Simulation summary

At the HSE level, the boron-vacancy pair (B_Al–V_N) in aluminium nitride (remark: B_Al–v_N(-3) can rearrange into a lower defect; B_Al–v_N can rearrange into a lower defect) shows a metastable (-2/-3) thermodynamic transition level above the valence band edge of 5.43 eV and a metastable (-2/-3) thermodynamic transition level below the conduction band edge of 0.17 eV.

According to r²SCAN, S on As's site next to interstitial H in zinc-blende GaAs [F-43m] has a metastable (+2/+1) thermodynamic transition level above the valence band edge of 0.52 eV.

At the r²SCAN level, the fluorine-strontium pair (F_O–Sr_Hf) in ferroelectric orthorhombic hafnium dioxide (remark: the host may rearrange around F_O–Sr_Hf(+1)) shows a metastable (+1/0) thermodynamic transition level above the valence band edge of 0.21 eV.

According to HSE, the chlorine-nitrogen pair (Cl_C–Nᵢ) in 4H-carborundum (remark: Cl_C–N_i(+2) is lower with its parts further apart) has a metastable (+2/+1) thermodynamic transition level above the valence band edge of 1.46 eV and a metastable (+2/+1) thermodynamic transition level below the conduction band edge of 1.68 eV.